{"compound": "monoclinic GeSiN₂O", "space_group": "P2₁", "system": "(001) slab, film thickness 14.4 Å", "method": "LDA", "remark": "doubtful: it includes the strain energy of another functional's geometry", "surface energy [J/m2]": 1.71}
{"compound": "cubic NaPF₆", "space_group": "Fm3̄m", "system": "(001) slab, film thickness 11.7 Å", "method": "PBE+D3(BJ)", "calculated smallest direct gap [eV]": 7.127}
{"compound": "monoclinic ordered GaP₀.₅As₀.₅", "space_group": "Cm", "system": "neutral arsenic vacancy defect (site 2 of 2), 32-site supercell, all Δμ = 0 relative to the elemental phases", "method": "PBE", "formation energy [eV]": 3.21}
{"compound": "Ag11CuSn4", "space_group": "Fmm2", "system": "Ga substituting for Sn (site 1 of 2), 1 in 8", "method": "r2SCAN", "density of states within about 0.4 eV of the Fermi level [states/eV per atom]": 0.266}